{"compound": "NaCs₃S₂", "space_group": "P2₁/m, monoclinic", "method": "r2SCAN+rVV10", "volume [Å³ per atom]": 33.8}
{"compound": "GaNdSb₂", "space_group": "I4̄2d, tetragonal", "method": "r2SCAN+rVV10", "free path beyond which half of the heat is carried at 300 K by the Boltzmann equation in r2SCAN [nm]": 21.9, "share of the heat-carrying phonons' scattering that is by four-phonon collisions at 300 K by the Boltzmann equation in r2SCAN [%]": 9.0}
{"compound": "Ga₃AgScTb", "space_group": "P3m1, trigonal", "method": "r2SCAN, from the optical spectrum", "plasma energy of the free electrons [eV]": 2.53}
{"compound": "rock-salt CdS", "space_group": "Fm-3m", "method": "DFT (r2SCAN)", "electron-phonon coupling λ with 0.1 electrons per atom in r2SCAN": 0.16, "logarithmic mean energy of the phonons that couple with 0.1 electrons per atom in r2SCAN [meV]": 22.4, "superconducting temperature by anisotropic theory with 0.1 electrons per atom in r2SCAN [K]": 0.0, "superconducting temperature with 0.1 electrons per atom in r2SCAN [K]": 0.0}